Crystal  System  Method  Remark  Surface segregation energy from a substitutional site in bulk Al, solute at its most stable site on either fracture surface (negative if bound) [eV]
Ni at the Al Σ3 (111)[1$\bar{1}$0] symmetric tilt GB (fcc)  solute concentration at the boundary of 1 atom/0.83 nm²  r²SCAN  not checked against measurements; may depend on the cell's size  0.06